DFT-HSE06 run on orthorhombic AgCuNi (Imma), under an applied pressure of 4.5 GPa finished: volume = 13.0 Å^3/atom
DFT-r2SCAN run on cubic OsCdBa2O6 (Fm-3m) finished: density of states N(E) averaged over approximately E_F ± 0.2 eV = 0.514 states/eV per atom, electron spin polarization in an energy window around E_F = 100 %, arithmetic mean of the Voigt and Reuss shear moduli = 53.51 GPa, E_VRH = 141.7 GPa, C11 = 209.8 GPa, C12 = 96.16 GPa
DFT-r2SCAN run on rhombohedral CrNaTe2 (R-3m), lattice fixed to that of AgCrTe2 (remark: doubtful: the result may have an error that comes from the set-up or the analysis) finished: C13 = 35.83 GPa
SCAN run on BaPbTi2O6 (Amm2), +2.4% uniaxial strain along [010], other dimensions held finished: computed minimum direct energy gap = 2.853 eV
DFT-HSE06 run on orthorhombic Al5InNAs5 (Pmm2) finished: computed minimum direct energy gap = 1.359 eV, directionally averaged hole effective mass (harmonic mean) = 0.322 m_e
r2SCAN+D3(BJ) run on monoclinic C2H8MgN2O4S2 (P21/c) finished: conduction-band effective mass = 0.84 m_e
DFT-r2SCAN run on trigonal AlRbSe2O8 (P-3m1), under an applied pressure of 8 GPa (remark: doubtful) finished: directionally averaged hole effective mass (harmonic mean) = 2.964 m_e
DFT-PBEsol run on orthorhombic ordered NbGa0.75Al0.25 (Pmm2) finished: Debye temperature derived from elastic moduli = 422.3 K
DFT-PBEsol run on AgFeSnSe4 (Imma), +2% biaxial strain in the (001) plane finished: lattice parameter a = 7.494 Å, unit-cell parameter b = 7.877 Å, c lattice constant = 10.58 Å, calculated density = 6.363 g/cc, mean nearest-neighbour distance = 2.473 Å, shortest bond length from Ag to its first coordination sphere = 2.600 Å
r2SCAN+rVV10 run on trigonal GeSb4STe6 (P-3m1) (remark: doubtful: the gap is so narrow that the bands may be inverted) finished: conduction-band effective mass = 0.12 m_e
DFT (LDA) run on cubic Ga4PBi3 (P-43m) finished: volume = 27.6 Å^3/atom
DFT-PBEsol run on LiAcFeH6 (P3m1) (remark: doubtful) finished: static k value = 20.7
BEEF-vdW run on hexagonal ordered AlSb0.5As0.5 (P-6m2) finished: volume = 21.3 Å^3/atom
MACE-MPA-0 (machine-learned potential) run on Na2LiFeH6 (P-3m1) finished: enthalpy of formation = -0.24 eV atom⁻¹
DFT-r2SCAN run on hexagonal Ti3Ta4 (P6/mmm) (remark: doubtful: the cell is unstable against strain in DFT) finished: C11 = 187.7 GPa, C12 = 102.2 GPa, C13 = 150.0 GPa, C33 = 260.9 GPa, C44 = -83.60 GPa
DFT-PBEsol run on rhombohedral PtNiF6 (R-3) (remark: doubtful) finished: conduction-band effective mass = 4.69 m_e